Q: What does PBEsol give for Al₇SiP₆As₂ (Imm2) (middle pair) (remark: doubtful: the reference from which the result counts may be unsound)?
A: The interaction energy of the pair (negative for attraction) is 0.063 eV.

Task: estimate the HSE06 result for Ga₂Al₅GeSb₈ (C2) (far pair) (remark: doubtful: it includes the strain energy of another functional's geometry).
Answer: interaction energy of the pair (negative for attraction) -0.078 eV

Q: What does CHGNet 0.3.0 (machine-learned potential) give for Au3Cu12Zn10Ag2 (C2) (far pair)?
A: The interaction energy of the pair (negative for attraction) is -0.011 eV.

Q: What does HISS give for Gd₂Nb₂PO₇ (P1) (middle pair) (remark: doubtful: it includes the strain energy of another functional's geometry)?
A: The interaction energy of the pair (negative for attraction) is -3.905 eV.

Q: What does HSEsol give for Ga12Al6O2N13As3 (P3) (far pair) (remark: doubtful: it includes the strain energy of another functional's geometry)?
A: The interaction energy of the pair (negative for attraction) is -2.909 eV.

Q: What does HSE06 give for Pt4In7Fe (Amm2) (middle pair) (remark: doubtful: it includes the strain energy of another functional's geometry)?
A: The interaction energy of the pair (negative for attraction) is -0.391 eV.

Q: What does r2SCAN give for In₇GaGeP₇ (P1) (close pair)?
A: The interaction energy of the pair (negative for attraction) is -0.433 eV.

Task: estimate the HSE06 result for WAu₉Sn₂ (P1) (middle pair) (remark: doubtful: it includes the strain energy of another functional's geometry).
Answer: interaction energy of the pair (negative for attraction) -0.237 eV

Task: estimate the r2SCAN result for Re₃Cl₈F (Cm) (far pair) (remark: doubtful: it includes the strain energy of another functional's geometry).
Answer: interaction energy of the pair (negative for attraction) -0.394 eV

Q: What does HSE06 give for Nb₈ReN₉ (R3m) (far pair) (remark: doubtful: it includes the strain energy of another functional's geometry)?
A: The interaction energy of the pair (negative for attraction) is 1.027 eV.

Task: estimate the PBEsol result for Hg₁₃Bi₂Se₉Te₆ (P1) (close pair) (remark: doubtful).
Answer: interaction energy of the pair (negative for attraction) -0.486 eV

Q: What does r2SCAN give for Ag₂Cd₄Tl₂S₇Cl (Cm) (far pair) (remark: doubtful)?
A: The interaction energy of the pair (negative for attraction) is -0.376 eV.

Task: estimate the r2SCAN+rVV10 result for Co₂S₂₅ (P1) (middle pair) (remark: doubtful: it includes the strain energy of another functional's geometry).
Answer: interaction energy of the pair (negative for attraction) -1.623 eV

Task: estimate the PET-OMAD-S (machine-learned potential) result for Be₆Nb₈V (P1) (close pair).
Answer: interaction energy of the pair (negative for attraction) 0.130 eV

Task: estimate the r2SCAN result for Nb8FeS9 (R3m) (far pair) (remark: doubtful: the cells may be in different spin or electronic states, so their differences needn't come from the stated change).
Answer: interaction energy of the pair (negative for attraction) -0.680 eV

Q: What does SevenNet-0 (machine-learned potential) give for Sc₂PdPt₈Bi (I4/mmm) (far pair)?
A: The interaction energy of the pair (negative for attraction) is 0.009 eV.

Q: What does HSE06 give for Sr6Cd4GeP7 (P1) (middle pair) (remark: doubtful: it includes the strain energy of another functional's geometry)?
A: The interaction energy of the pair (negative for attraction) is 0.671 eV.

Q: What does r2SCAN give for Y₈SbB₁₈ (R3m) (middle pair) (remark: doubtful)?
A: The interaction energy of the pair (negative for attraction) is 0.597 eV.

Task: estimate the TM result for Ta₇BiGa₄C₄ (P3̄m1) (far pair) (remark: doubtful: it includes the strain energy of another functional's geometry).
Answer: interaction energy of the pair (negative for attraction) -0.196 eV

Q: What does PBEsol give for K₂Cu₄Nb₂TeSe₇ (P1) (close pair)?
A: The interaction energy of the pair (negative for attraction) is -0.046 eV.

Q: What does MACE-MPA-0 (machine-learned potential) give for Pd₁₁SiIn₄ (Immm) (middle pair)?
A: The interaction energy of the pair (negative for attraction) is -0.497 eV.

Task: estimate the r2SCAN+D3(BJ) result for In₇FeSe₈ (Cm) (far pair) (remark: doubtful).
Answer: interaction energy of the pair (negative for attraction) -0.014 eV

Q: What does r2SCAN+SOC give for Hf₂Ta₅NbC₆ (Cm) (close pair) (remark: doubtful: it includes the strain energy of another functional's geometry)?
A: The interaction energy of the pair (negative for attraction) is 0.082 eV.

Task: estimate the HSE06 result for Mg₃Al₂Pb₁₀S₁₅ (P1) (close pair) (remark: doubtful: it includes the strain energy of another functional's geometry).
Answer: interaction energy of the pair (negative for attraction) -0.547 eV

Q: What does HISS give for Be₇FeCu₈ (I4/mmm) (close pair) (remark: doubtful: it includes the strain energy of another functional's geometry)?
A: The interaction energy of the pair (negative for attraction) is -0.770 eV.

Q: What does r2SCAN+D3(BJ) give for Li₁₂Cu₃Se₂Br₁₃ (P1) (close pair) (remark: doubtful: it includes the strain energy of another functional's geometry)?
A: The interaction energy of the pair (negative for attraction) is 1.129 eV.

Task: estimate the PBEsol result for Sr₉YAg₄Zn₂ (Cm) (middle pair) (remark: doubtful: the cell, or its vacuum, may be too small for this result).
Answer: interaction energy of the pair (negative for attraction) 0.077 eV

Task: estimate the PBEsol result for PdSi₇O₁₆ (P1) (far pair) (remark: doubtful: the cells may differ in a second way, such as a distortion that only some of them made, so their differences needn't come from the stated change).
Answer: interaction energy of the pair (negative for attraction) -0.261 eV

Q: What does EAM (force field) give for Zr7TiCo4 (Imma) (far pair) (remark: doubtful: it relaxed to a cell whose proportions differ from the given one's by over 8%)?
A: The interaction energy of the pair (negative for attraction) is 0.018 eV.

Q: What does PET-OMAD-S (machine-learned potential) give for a sheet of Hf₃ZrTiSe₉Cl (far pair) (remark: doubtful)?
A: The interaction energy of the pair (negative for attraction) is 0.168 eV.

Q: What does r2SCAN+D3(BJ)-ATM+SOC give for Pt₁₂HfIn₇ (P3m1) (middle pair) (remark: doubtful: it includes the strain energy of another functional's geometry)?
A: The interaction energy of the pair (negative for attraction) is -0.668 eV.

Task: estimate the PBEsol result for Zn₈CdSe₉ (Cm) (close pair).
Answer: interaction energy of the pair (negative for attraction) 0.072 eV